Computed values

[rVV10] rock-salt ZrN [Fm-3m], (001) surface, 9.1 Å film (remark: doubtful: it includes the strain energy of another functional's geometry): E_surf = 1.69 J/m²
[DFT (PBEsol)] IrO2 [Pa-3], (110) slab, 5.2 Å film (remark: doubtful: the cells may differ in a second way, such as a distortion that only some of them made, so their differences needn't come from the stated change): E_surf = 2.13 J/m²